Calculated properties

compound & symmetry & system & functional & result & experiment \\
\hline
Ni & Fm$\bar{3}$m & - & WC & magnetic moment per atom 0.62 Bohr magnetons per atom & saturation moment per atom = 0.606 μB (extrapolated to 0 K) \\
SnGeBi$_{4}$Se$_{8}$ & Cm & 2D sheet, number of layers: 1 & rev-vdW-DF2 & E$_{f}$ -0.31 eV/atom & - \\
Ga4Te3S & P-3m1 & Cd substituting for Ga (site 2 of 4), 1 in 24 & rVV10 & ΔE$_{sub}$ 0.75 eV & - \\
Mg2Cd3SeSTe3 & C2221 & - & SevenNet-0 (machine-learned potential) & isotropic shear modulus μ (Hill approximation) 12.23 GPa; modulus of elasticity (Hill average) 33.27 GPa; largest normal-mode wavenumber at the simulation cell's Brillouin-zone center 277.3 cm⁻¹; ΔH$_{mix}$ relative to Mg$_{2}$Cd$_{3}$Se$_{2}$Te$_{3}$ (I$\bar{4}$m2) and Mg$_{2}$Cd$_{3}$S$_{2}$Te$_{3}$ (I$\bar{4}$m2) -1.037 meV atom⁻¹; Poisson's ratio (Hill) 0.360; aggregate compressional wave velocity V$_{P}$ 3.501 km s⁻¹ & - \\
Ta$_{8}$Zn & I4/mmm & neutral tantalum vacancy (next to 12 Ta and 2 Zn), periodic cell with 27 atoms & r²SCAN & mean outward displacement of first-shell atoms from the defect site -0.032 Å; maximum host-atom displacement 0.127 Å & - \\
MnRh$_{2}$Ga & P4/mmm & - & r2SCAN+rVV10 & near-Fermi-level density of states (DOS, window half-width ≈ 0.4 eV) 0.474 states/eV per atom; spin polarization near the Fermi level 44.16 %; maximum local spin moment 3.931 μB & - \\
Fe2Pd6Au & Fmmm & - & r²SCAN & magnetic moment per atom 0.94 Bohr magnetons per atom & - \\
(110)-oriented La$_{2}$ScZn surface & P4mm & d$_{slab}$ = 10.0 Å & LDA & work function 3.18 eV & - \\